Relaxed structures from a DFT study of the reaction MoO2(acac)2* → MoO2(acac)* + acac* on Mo(321) precovered with 5.4 CO per nm²

They can include metastable forms and reference structures, such as a clean host or a free molecule. Learned potentials proposed many of the starting structures, and made any amorphous part.

A slab (C9Mo99O9), relaxed in rev-vdW-DF2 with the first 45 atoms held:
117
Lattice="13.6343 0 0 -5.9991 12.2436 0 0 0 27.5" pbc="T T F"
Mo 0 0 6
Mo 2.363 1.36 6
Mo 4.727 2.721 6
Mo 7.09 4.081 6
Mo 9.453 5.442 6
Mo -1.818 6.802 6
Mo 0.545 8.162 6
Mo 2.909 9.523 6
Mo 5.272 10.883 6
Mo 9.271 0.291 6.841
Mo 11.635 1.652 6.841
Mo 0.364 3.012 6.841
Mo 2.727 4.373 6.841
Mo 5.09 5.733 6.841
Mo 7.453 7.093 6.841
Mo -3.818 8.454 6.841
Mo -1.454 9.814 6.841
Mo 0.909 11.175 6.841
Mo 4.908 0.583 7.683
Mo 7.272 1.943 7.683
Mo 9.635 3.304 7.683
Mo -1.636 4.664 7.683
Mo 0.727 6.025 7.683
Mo 3.09 7.385 7.683
Mo 5.454 8.745 7.683
Mo 7.817 10.106 7.683
Mo -3.454 11.466 7.683
Mo 0.545 0.875 8.525
Mo 2.909 2.235 8.525
Mo 5.272 3.595 8.525
Mo 7.635 4.956 8.525
Mo 9.998 6.316 8.525
Mo -1.272 7.677 8.525
Mo 1.091 9.037 8.525
Mo 3.454 10.397 8.525
Mo 5.817 11.758 8.525
Mo 9.817 1.166 9.366
Mo 12.18 2.526 9.366
Mo 0.909 3.887 9.366
Mo 3.272 5.247 9.366
Mo 5.636 6.608 9.366
Mo 7.999 7.968 9.366
Mo -3.272 9.328 9.366
Mo -0.909 10.689 9.366
Mo 1.454 12.049 9.366
Mo 3.083 0.113 10.2
Mo 5.431 1.472 10.213
Mo 7.825 2.819 10.189
Mo 10.195 4.186 10.18
Mo -1.09 5.516 10.163
Mo 1.301 6.914 10.195
Mo 3.65 8.269 10.221
Mo 6.01 9.627 10.22
Mo -5.259 10.989 10.217
Mo 12.375 0.4 11.03
Mo 3.475 3.128 11.046
Mo -0.697 8.611 10.98
Mo 1.11 1.791 11.116
Mo 5.829 4.514 11.091
Mo 8.206 5.861 11.065
Mo -3.068 7.236 11.065
Mo 1.648 9.957 11.107
Mo 4.026 11.287 11.058
Mo 7.977 0.677 11.924
Mo 10.358 2.03 11.892
Mo 1.498 4.786 11.906
Mo 3.858 6.152 11.92
Mo 6.229 7.519 11.908
Mo 8.585 8.867 11.926
Mo -2.681 10.239 11.913
Mo -0.375 11.64 11.881
Mo -0.913 3.457 11.951
Mo -0.497 6.483 12.599
Mo 6.064 2.37 12.707
Mo 8.444 3.723 12.671
Mo 10.733 5.058 12.732
Mo -4.696 11.846 12.748
Mo 3.607 1.015 12.797
Mo 1.885 7.79 12.782
Mo 4.218 9.161 12.778
Mo 6.545 10.485 12.766
Mo 12.855 1.088 13.432
Mo 1.431 2.825 13.514
Mo -2.523 8.1 13.525
Mo 2.203 10.824 13.482
Mo 4.518 12.123 13.48
Mo 6.41 5.264 13.567
Mo 3.953 3.863 13.718
Mo 8.786 6.699 13.737
Mo -0.085 9.396 13.685
Mo -4.562 9.699 14.232
Mo -2.243 10.975 14.235
Mo 10.881 2.859 14.286
Mo 4.443 6.971 14.264
Mo 6.657 8.288 14.258
Mo 8.495 1.659 14.393
Mo 1.829 5.786 14.405
Mo 5.925 0.169 14.46
C 4.615 2.007 14.473
C -0.484 2.884 14.511
C 7.158 3.492 14.46
C 0.112 7.438 14.456
Mo -0.645 5.04 14.637
C 10.571 6.131 14.657
C 3.74 5.002 15.277
C 0.461 10.428 15.295
C 7.873 6.433 15.519
O 4.97 1.535 15.639
O 7.388 3.001 15.619
O -1.223 3.211 15.642
O 0.339 6.75 15.594
C 9.725 0.741 15.709
O -2.301 5.976 15.666
O 3.386 5.998 16.011
O 0.666 11.146 16.273
O 10.396 0.222 16.527
O 7.515 6.217 16.616
